Calculated properties

Zn solute at the Σ5 (210)[001] STGB in bcc Mo (taking the place of molybdenum atoms, 1.13 solute atoms per square nanometre) was studied in r²SCAN + Landauer transport (remark: this method missed its lab check on pure metals' clean boundaries; may not be converged), where its specific resistance added to the clean boundary's equals 0.003 fΩ m², its specific resistance equals 0.949 fΩ m², its mean electron reflection probability equals 53.5 % and its Landauer conductance per area equals 0.5636 ×10¹⁵ S/m². Within PBEsol ΔSCF on r²SCAN+rVV10 geometries, a C atom (bonded to O and 2 C, and to Si of the surface) of intact adsorbed hexafluoroacetylacetone (enol) on clean (001) face of TiSi2 in the C54 structure (surface coverage 0.64 nm⁻²) (remark: not checked against measurements; the thin slab distorts; the surface is metastable, as it has a lower form) is found to have a core-level C 1s binding-energy shift (relative to C bonded to O and 2 C in gaseous Hhfac, 1.31, 1.36 and 1.52 Å from its heavy neighbours, after adding the adsorbate-free surface's work function) of -3.54 eV. The Zn-O pair (Zn_Si–O_i) in diamond cubic Si (charge -1, spin 1/2, about Cs symmetry, nucleus: Zn with 4 Si at 2.34 to 2.48 Å, part of the defect, 2.48 Å from the atom with the most spin) was studied in DD-PBE0 on HSE06 geometries (remark: the isotropic part lacks core polarization), where its isotropic ⁶⁷Zn hyperfine coupling a equals -9.60 MHz and its axial ⁶⁷Zn hyperfine coupling b (A∥ = a + 2b) equals 10.8 MHz. The etch step (*O)2(*S)SiF + H2O(g) → (*O)(*S)SiF(OH) + *OH (H2O breaking the Si-O back bond; S in place of one of the site's O neighbours) on silanol-terminated alpha-cristobalite SiO2 (101) surface, 4.9 OH nm⁻², all single silanols (1.63 nm² slab cell) was studied in transition-state theory on r²SCAN+rVV10 (remark: this method missed its lab check on barriers), where its log10 of the rate of crossing the barrier in s⁻¹ (from the gas at 1 Torr, per free site, 25 °C) equals -17.6, its log10 of the rate of crossing the barrier in s⁻¹ (from the gas at 1 Torr, per free site, 250 °C) equals -9.3, its log10 of the rate of crossing the barrier in s⁻¹ (from the gas at 1 Torr, per free site, 600 °C) equals -4.7, its log10 of the rate constant of crossing the barrier in s⁻¹ (from the adsorbed state, 25 °C) equals -17.3, its log10 of the rate constant of crossing the barrier in s⁻¹ (from the adsorbed state, 250 °C) equals -4.8 and its log10 of the rate constant of crossing the barrier in s⁻¹ (from the adsorbed state, 600 °C) equals 1.8. Cd-substituted m-phase HfO2 (P21/c) with a Cd cation fraction of 3.12% and a compensating O-vacancy fraction of 1.56% (fully relaxed, single Hf31CdO63 SQS) was studied in r²SCAN+rVV10 (remark: not checked against measurements), where its mean optical permittivity equals 4.55. Within r²SCAN+rVV10 on rescaled rev-vdW-DF2 geometries, a substitutional Cu impurity at a lattice site 2.3 Å beneath the (111) surface of Pt (remark: the same calculation in rev-vdW-DF2 missed its lab check on pure metals) is found to have a substitution energy (Cu taken from solid Cu, Pt returned to solid Pt) of -0.68 eV and a segregation energy (from the like site 4.6 Å deep, negative if this site is favored) of -0.06 eV. Within ωB97M-V//r²SCAN+rVV10, the reaction SiH3* + H* → SiH2* + H2(g) (elimination from an adsorbed fragment; the group's H leaves with the other site's H, and its Si atom bonds to that site) at an atom of a step's edge and a top atom bonded to it (Si-SiH3 and C-H) on otherwise H-covered 4H-SiC(000-1) with bilayer steps (2.62 nm² cell) (remark: not checked against measurements) is found to have a reaction energy (to the separated products) of 2.18 eV, a reaction energy (to the adsorbed products, before desorption) of 2.11 eV and a desorption energy of the gaseous product of 0.07 eV. the reaction SiCl(CH3)2* → Si(CH3)2* + Cl* on Ru(0001) was studied in rev-vdW-DF2 (remark: this method missed its lab check), where its activation barrier from the adsorbed reactant equals 0.00 eV. MoO2Cl2 adsorbed on a full inhibitor layer of 1,2-ethanedithiol (bound by ethanedithiol + OH* → C2H5S2* + H2O; 2.7 per nm²), less one molecule per cell, on a-Al2O3 with an OH site density of 7.2 sites/nm² (cell footprint 1.11 nm², gas pressure set to 10 Pa) was studied in transition-state theory on rev-vdW-DF2//r²SCAN+rVV10 (remark: not checked against measurements; one patch of a glass that a learned potential made; the slab has a lower form; with estimated vibrations), where its log10 of the equilibrium fractional coverage by the intact molecule, ignoring reactions (400 °C) equals -4.8. Within r²SCAN ΔSCF on r²SCAN+rVV10 geometries, a C atom (in C2H6HfO2; bonded to 3 H and O; C-O 1.40 Å) of the adsorbed product of the step O-H* + O-Hf(OMe)3* → (O)2Hf(OMe)2* + MeOH (earlier: Hf(OMe)4 monomer binds at O-H and loses OMe as MeOH) on OH-terminated m-HfO2(-111) (terminal OH: 2.3 nm⁻², bridging OH: 2.3 nm⁻²) (surface coverage 0.76 nm⁻²) (remark: its lab check passed, but had no case like this; the product may have lower forms) is found to have a core-level C 1s binding energy (from the vacuum level of the adsorbate-free surface, calibrated to one measured line) of 291.82 eV. C on O's site in MgO in Fm-3m (in its lowest form at each charge) was studied in DFT-HSE06 (remark: not checked against measurements), where its transition level above valence band (0/-1) equals 3.73 eV, its pressure coefficient of the transition level's height above the valence band (0/-1) equals 18 meV/GPa and its pressure coefficient of the transition level's depth below the conduction band (0/-1) equals 46 meV/GPa. Within LAK, RbAgF3 in I4/mcm (r2SCAN structure) is found to have a mean Fermi velocity of 4.41 ×10⁵ m/s. the W-Al compound WAl12 in #204 (structure optimized with r2SCAN) was studied in DFT-PBEsol, where its product ρλ of resistivity and mean free path (constant mean free path) equals 22.4 ×10⁻¹⁶ Ω m². Within r²SCAN with semicore states, a Ga atom (bonded to 5 O at 1.87 to 2.11 Å) in Ga2O3 (amorphous) (defect-free, melt-quenched sample 1) (remark: such values missed their lab check; a learned potential made the glass) is found to have a quadrupole coupling C_Q of ⁷¹Ga of -16.7 MHz. Within r²SCAN on r²SCAN+rVV10 geometries, one Ar atom in a-SiO2 with OH:Si = 1:6 (Si36O75H6 cell) (in one cell's bottleneck window, ringed by 11 silicon and 11 oxygen atoms, centered 1.51 Å from the nearest atom of the unperturbed matrix, closest approach 2.49 Å between argon and hydrogen) (remark: not checked against measurements; the glass is a bond-switching model) is found to have a barrier to permeation (highest point of the easiest path through the glass, relative to the free gas) of 1.60 eV and a barrier to diffusion (highest point of the easiest path through the glass, relative to the lowest site) of 1.64 eV. LuIrSn in P-62m (r2SCAN structure) was studied in r²SCAN + spin-orbit coupling, where its ballistic conductance per area (across the (0001) plane) equals 0.524 ×10¹⁵ S/m², its ballistic conductance per area (across the (10-10) plane) equals 0.284 ×10¹⁵ S/m², its ballistic conductance per area (across the (11-20) plane) equals 0.284 ×10¹⁵ S/m² and its ballistic conductance per area (across the (10-11) plane) equals 0.477 ×10¹⁵ S/m². an added hydrogen atom in amorphous Ti35Al15N50 (in one cell, at the highest saddle of the easiest endless path, with nearby atoms Ti 1.73, Ti 1.84, N 2.23 Å away, without zero-point energy) was studied in DFT-r2SCAN (remark: not checked against measurements; for H in metallic glasses such barriers are mostly above the measured ones; a learned potential made the glass), where its activation energy of permeation (per atom, from H2 gas) equals 1.16 eV and its activation energy of diffusion equals 1.93 eV. A Zn atom (neighbours O at 1.94, 2.08 and 2.10 Å; H at 1.60 Å; nearest metal In at 2.88 Å; 1.6 Å from the defect) at interstitial H (charge -1; as H on metal; nearest metals Zn at 1.6 Å, In at 2.0 Å, Zn at 2.5 Å, Zn at 2.5 Å and Ga at 3.0 Å) in InGaZnO4 (amorphous) was studied in r²SCAN ΔSCF (remark: not checked against measurements; a learned potential made the glass; usually not the lowest form at this charge; without the cell's charged background, about 0.2 eV higher per unit of positive charge), where its core-level Zn 2p binding-energy shift (relative to its element's mean in the defect-free film) equals 0.30 eV. Within PBE0-D3(BJ)//ωB97X-D3(BJ), the gas-phase dissociative electron attachment e⁻ + GaF3(PMe3) → GaF3⁻ + PMe3 (remark: not checked against measurements) is found to have a thermochemical threshold energy at 0 K of -0.11 eV. Within DFT-r2SCAN, polar orthorhombic (Pca21) HfO2 with Ba on 9.38% of the cation sites and compensating vacancies on 4.69% of the O sites (stress-free, one quasi-random Hf29Ba3O61 cell) (remark: a more distorted form of the stress-free polar phase is lower) is found to have a mean static permittivity (at fixed strain) of 23.4, a static permittivity along the long axis a (at fixed strain) of 21.3, a static permittivity along b (at fixed strain) of 24.2 and a static permittivity along the polar axis c (at fixed strain) of 24.6. the Σ21 (4-21)[11-2] symmetric tilt grain boundary in diamond-cubic C was studied in DFT-PBEsol (remark: not checked against measurements), where its grain boundary energy equals 4.125 J/m². B hopping between interstitial positions in RhSi (rhodium silicide) in #62 was studied in PBEsol on rescaled r²SCAN geometries (remark: not checked against measurements), where its migration barrier for diffusion in three dimensions (without zero-point energy) equals 1.63 eV and its migration barrier for diffusion in three dimensions (with zero-point energy from r2SCAN) equals 1.59 eV. Within rev-vdW-DF2, CH3CN/Ir(111) (remark: this method missed its lab check) is found to have an adsorption energy (negative if bound) of -1.35 eV and a formation energy (against CH4(g), NH3(g) and H2(g)) of 2.05 eV. V3B2 (vanadium boride) in #127 (structure optimized with r2SCAN) was studied in DFT-HSE06, where its product ρλ of resistivity and mean free path (constant mean free path, along a) equals 19.7 ×10⁻¹⁶ Ω m², its product ρλ of resistivity and mean free path (constant mean free path, along c) equals 10.5 ×10⁻¹⁶ Ω m² and its product ρλ of resistivity and mean free path (constant mean free path, from the conductivity's mean over directions) equals 15.2 ×10⁻¹⁶ Ω m².